DFT results

Within PBEsol, the hafnium germanide Hf3Ge2 [P4/mbm, #127] is found to have a density of states within about 0.4 eV of the Fermi level of 0.651 states/eV per atom. Within r2SCAN, Tl substituting for In (2-fold site) in IrIn3 [P42/mnm] (1 in 24) is found to have a density of states within about 0.4 eV of the Fermi level of 0.289 states/eV per atom. Within PBEsol, substitutional indium on the silicon site (In_Si) in iron silicide FeSi [Pm-3m, #221] (1 in 16) (remark: doubtful: the average over energy may be far from the value at the Fermi level itself, and can even change the other way) is found to have a density of states within about 0.4 eV of the Fermi level of 0.330 states/eV per atom. Within HSE06, substitutional lanthanum on the calcium site (La_Ca) in Ca-Pd-Cu-Zn compound CaPdCuZn [R3m, #160] (1 in 8) is found to have a density of states within about 0.4 eV of the Fermi level of 0.350 states/eV per atom. Neutral hydrogen in an interstitial position (H_i) in Y-Ag-Al compound YAg6Al4 [P-6m2, #187] (33-atom cell) was studied in LDA, where its density of states within about 0.4 eV of the Fermi level equals 0.303 states/eV per atom. Within vdW-DF-cx, neutral boron in an interstitial position (B_i) in Ta2WSe4Te2 [P3m1, #156] (36-atom cell) (remark: doubtful: the cells may differ in a second way, such as a distortion that only some of them made, so their differences needn't come from the stated change) is found to have a density of states within about 0.4 eV of the Fermi level of 0.480 states/eV per atom. the Mo-Ag compound Mo5Ag2 [I4/mmm, #139] was studied in LDA, where its density of states within about 0.4 eV of the Fermi level equals 0.832 states/eV per atom. A neutral In vacancy in Y3IrPdAgIn3 [P3] (27-atom cell) was studied in r2SCAN+D3(BJ), where its density of states within about 0.4 eV of the Fermi level equals 0.520 states/eV per atom. Within r2SCAN+SOC, the La-Al-Sn compound La5Al2Sn [I4/mcm, #140] is found to have a density of states within about 0.4 eV of the Fermi level of 1.001 states/eV per atom. Within HSE06, substitutional gold on the indium site (Au_In) in Ti-In compound Ti3In [Pm-3m, #221] (1 in 8) is found to have a density of states within about 0.4 eV of the Fermi level of 0.856 states/eV per atom. Within N12, P substituting for N (site 2 of 4) in Ga5N4As [R3m] (1 in 16) is found to have a density of states within about 0.4 eV of the Fermi level of 0.083 states/eV per atom. The neutral cadmium vacancy (V_Cd) (site 2 of 2) in cadmium tin sulfide Cd3SnS4 [P4/mmm, #123] (32-atom cell) was studied in HSE06, where its density of states within about 0.4 eV of the Fermi level equals 0.141 states/eV per atom. Within r2SCAN+D3(BJ)+SOC, the tantalum tungsten molybdenum phosphide TaWMoP3 [Pmm2, #25] is found to have a density of states within about 0.4 eV of the Fermi level of 0.349 states/eV per atom. Within rVV10, As3Te4 [C2/m] is found to have a density of states within about 0.4 eV of the Fermi level of 0.438 states/eV per atom. Within optPBE-vdW, Lu substituting for La in La2Au2Ga [P4/mbm] (1 in 12) is found to have a density of states within about 0.4 eV of the Fermi level of 0.734 states/eV per atom. Within r2SCAN, substitutional nickel on the platinum site (Ni_Pt) (next to 4 Mo and 8 Pt) in Mo-Pt compound MoPt3 [Pmmm, #47] (16.7% Ni) is found to have a density of states within about 0.4 eV of the Fermi level of 0.803 states/eV per atom.